{"formula": "ordered GaSe0.5S0.5", "case": "sheet, two layers, turned 180°, Se over Ga", "xc": "DFT (LDA)", "binding energy per unit area between the two layers [J/m2]": 0.155}
{"formula": "C", "case": "sheet, two layers, parallel, C over a hollow", "xc": "rVV10", "binding energy per unit area between the two layers [J/m2]": 0.367}
{"formula": "MoTe2", "case": "sheet, two layers, turned 180°, Te over a hollow", "xc": "DFT (LDA)", "binding energy per unit area between the two layers [J/m2]": 0.154}
{"formula": "GaInSeTe", "case": "sheet, two layers, turned 180°, Te over a hollow", "xc": "r2SCAN+D3(BJ)", "binding energy per unit area between the two layers [J/m2]": 0.243}